(101)-oriented alpha-cristobalite SiO<sub>2</sub> with 4.9 Q3 Si-OH surface sites per nm², band of the O-H stretch of weakly hydrogen-bonded OH bonded to Si (one mode per cell) at the reacting site before the step O-Ru(C5H5)* + H2O + H2O → O-Ru(OH)* + CpH + H2O (earlier: RuCp2 binds at O-H and loses Cp as CpH), 1.6 nm² surface cell by GGA-PBEsol (remark: not checked against measurements; rough, from few k-points) => infrared intensity (per cell, summed over both in-plane directions) 540 km/mol